Calculated properties

* K2TlCaCl6 [P21/c]: r2SCAN+rVV10 Ca–Cl nearest-neighbor distance 2.71 angstrom, Tl–Cl nearest-neighbor distance 2.80 angstrom, K–Cl nearest-neighbor distance 3.08 angstrom
* ZnAuAgBa [R3m, rhombohedral]: DFT-r2SCAN Au–Zn nearest-neighbor distance 2.70 angstrom, Ag–Zn nearest-neighbor distance 2.73 angstrom, Ba–Ag nearest-neighbor distance 3.33 angstrom
* Bi$_3$Co$_3$Nb$_2$Mg [Cc, monoclinic]: DFT-r2SCAN Nb–Co nearest-neighbor distance 2.48 angstrom, Co–Bi nearest-neighbor distance 2.57 angstrom, Mg–Co nearest-neighbor distance 2.70 angstrom
* LiAgTcCl6 [P-31c]: DFT-r2SCAN Tc–Cl nearest-neighbor distance 2.37 angstrom, Li–Cl nearest-neighbor distance 2.53 angstrom, Ag–Cl nearest-neighbor distance 2.73 angstrom